Simulation summary

Calculations on an In atom (bonded to 5 O; 3.97 Å from the defect) at an O vacancy holding one H (charge -1; as H on metal; the missing O was bonded to 1 In, 1 Ga and 2 Zn; nearest metals Zn at 1.9 Å, Ga at 1.9 Å, In at 2.2 Å, Zn at 2.3 Å and Zn at 3.4 Å) in amorphous In-Ga-Zn-O (In:Ga:Zn = 5:1:6) with DFT-r2SCAN (remark: not checked against measurements; a learned potential made the glass; it may ionize in a larger cell; metals trap two of the electrons, and in HSE06 such forms are almost never as stable as charge +1; without the cell's charged background, about 0.2 eV higher per unit of positive charge; with the core hole its sign may differ) yield an initial-state In 1s core-level binding energy shift relative to the In average in the defect-free film of 0.70 eV and an initial-state contribution to the In 1s binding energy shift, referenced to the same atom with no defect present of -0.20 eV. With DFT-r2SCAN, we obtain for an In atom (bonded to 5 O; 2.79 Å from the defect) at interstitial H (charge -1; as a hydroxyl; nearest metals Zn at 2.5 Å, Zn at 2.6 Å, In at 2.6 Å, In at 2.8 Å and Ga at 2.8 Å) in amorphous In-Ga-Zn oxide (In:Ga:Zn = 2:1:1) (remark: not checked against measurements; a learned potential made the glass; metals trap two of the electrons, and in HSE06 such forms are almost never as stable as charge +1; includes a lasting rearrangement of the glass; without the cell's charged background, about 0.2 eV higher per unit of positive charge; with the core hole its sign may differ) an initial-state In 1s core-level binding energy shift relative to the In average in the defect-free film of 0.10 eV and an initial-state contribution to the In 1s binding energy shift, referenced to the same atom with no defect present of 0.18 eV.